Simulation summary

Calculations on Mn3Co2Ni7 (space group Pmmm) with DFT-PBEsol yield a first-shell Co bond distance (max.) of 2.480 Å. With v2-sregTM, we obtain for η-AuSn4 (space group Ccce) an electronic density of states near the Fermi level (within about 0.2 eV) of 0.434 states/eV per atom. With HSEsol, we obtain for Mn2IrRh2PtAl2 (space group P-4m2) a calculated band gap of 0.00 eV. Calculations on orthorhombic Cu2CaGeTe4 (space group Aem2, orthorhombic) with MACE-MPA-0 (machine-learned potential) yield a VRH shear modulus G of 13.95 GPa, an E_VRH of 35.97 GPa, a highest zone-center phonon frequency of the computed cell of 209.4 cm-1, a total-energy difference E − E(ordered I-42m) of 17.25 meV/atom, a νH of 0.290 and a polycrystalline longitudinal sound velocity of 2.990 km s⁻¹.